Simulation summary

According to r2SCAN, the (11-20) surface of ZnS [#156] (outermost layer ZnS, subsurface ZnS, from the bulk band edges) has an electron affinity of 3.58 eV. Experiment gives ZnS (phase not stated) an electron affinity of 3.9 eV (300 K). At the r2SCAN+rVV10 level, the (011) surface of orthorhombic black P (outermost layer P, subsurface P) shows a tensile surface stress averaged over directions of 0.0 N/m. According to r2SCAN, the (011) surface of LaCo<sub>5</sub> [#74] (outermost layer a half layer of Co, subsurface La) has a work function of 2.62 eV. According to r2SCAN+U, LaCrO3 [Pnma] has a nearest neighbours (Cr–O) of 1.98 Å and a nearest neighbours (La–O) of 2.42 Å. At the r2SCAN with HSE06 band edges level, an O<sub>F</sub> center in Rb<sub>2</sub>MoO<sub>2</sub>F<sub>4</sub> [#40] (Wyckoff 4b, (x, y, z) = (0.25, 0.02, 0.46)) (remark: further charges may be stable) shows a transition level above valence band (0/-1) of 2.27 eV and a transition level below conduction band (0/-1) of 2.85 eV. According to r2SCAN, the (10-11) surface of Mg<sub>2</sub>Ni<sub>3</sub>P [#166] (outermost layer a half layer of Mg, subsurface Ni and, on the other side, outermost layer a half layer of Mg, subsurface Ni<sub>2</sub>P) has a mean surface energy of 1.65 J/m² and a mean tensile surface stress averaged over directions of 1.9 N/m. At the HSE06 level, a V<sub>N</sub> center in PtO<sub>2</sub>N<sub>2</sub> [#166] shows a transition level above valence band (+1/0) of 0.49 eV and a transition level below conduction band (+1/0) of 2.86 eV. According to r2SCAN+U, the (01-12) surface of CuNiF<sub>6</sub> [#148] (outermost layer a half layer of F, subsurface 2 F and CuNi) has an outer atoms move out from slab middle (F) of -0.01 Å. At the r2SCAN level, a chemically disordered alloy of MnIr<sub>0.5</sub>Ga<sub>0.5</sub> [#123] shows a formation energy of -0.34 eV/atom. At the r2SCAN+rVV10 level, the (001) surface of C<sub>3</sub>H<sub>6</sub>KO<sub>7</sub>P [#19] (outermost layer H, subsurface a half layer of H, O (out of CO), H, C (out of CO), a half layer of H and CP, from the bulk band edges) shows an electron affinity of 0.74 eV. At the r2SCAN level, a chemically disordered alloy of Zr<sub>0.743</sub>Ce<sub>0.257</sub>O<sub>2</sub> [#225] shows a formation energy of -3.68 eV/atom. At the r2SCAN with HSE06 band edges level, a F<sub>S</sub> center in CuScS<sub>2</sub> [#156] (Wyckoff position 1a at (0, 0, 0.62), chemical potentials most favourable to the defect) shows a formation energy with Fermi level at valence band top (charge +1) of 0.42 eV and a formation energy with Fermi level at valence band top (charge 0) of 2.27 eV. At the r2SCAN level, the (001) surface of Ca<sub>2</sub>FeN<sub>2</sub> [#12] (outermost layer Fe, subsurface N, from the bulk band edges) shows an ionization potential of 3.07 eV. At the PBE0 level, Sn<sub>Hf</sub>-Nb<sub>Hf</sub> in monoclinic HfO<sub>2</sub> [#14] shows a binding energy (positive if they attract) (Nb_Hf(+1) + Sn_Hf(0) → Nb_Hf–Sn_Hf(+1)) of 0.11 eV, a binding energy (positive if they attract) (Nb_Hf(0) + Sn_Hf(0) → Nb_Hf–Sn_Hf(0)) of 0.08 eV, a binding energy (positive if they attract) (Nb_Hf(0) + Sn_Hf(-2) → Nb_Hf–Sn_Hf(-2)) of 0.18 eV and a binding energy (positive if they attract) (Nb_Hf(-1) + Sn_Hf(-2) → Nb_Hf–Sn_Hf(-3)) of -0.27 eV. At the r2SCAN with HSE06 band edges level, an O<sub>S</sub> center in Th<sub>2</sub>S<sub>5</sub> [#60] (Wyckoff 4c, x = 0, y = 0.75, z = 0.25, in the chemical potential limit that most favors the defect) shows a formation energy with Fermi level at valence band top (charge +2) of 1.82 eV, a formation energy with Fermi level at valence band top (charge 0) of 1.79 eV, a formation energy with Fermi level at valence band top (charge -2) of 6.32 eV, a formation energy with Fermi level at valence band top (charge -3) of 8.87 eV and a formation energy with Fermi level at valence band top (charge -4) of 11.09 eV. According to r2SCAN+rVV10, the (10-10) surface of CdS [#186] (outermost layer CdS, subsurface CdS, from the bulk band edges) has an ionization potential of 6.58 eV. As measured, CdS (phase not stated) has an ionisation energy of 7.26 eV (photothreshold).